Computed values

## amorphous InGaZnO4, O atom (bonded to 2 Ga and 1 Zn; to 1 In, 1 Ga and 1 Zn without the defect; 2.76 Å from the defect) at interstitial H (charge -1; as a hydroxyl; nearest metals Zn at 2.3 Å, Ga at 2.3 Å, In at 2.6 Å, Ga at 2.7 Å and Ga at 3.2 Å)
HSE06 on r²SCAN geometries results
remark: such values missed their lab check; a learned potential made the glass; it may ionize in a larger cell; metals trap two of the electrons, and in HSE06 such forms are almost never as stable as charge +1; includes a lasting rearrangement of the glass
quadrupole coupling C_Q of ¹⁷O: 4.86 MHz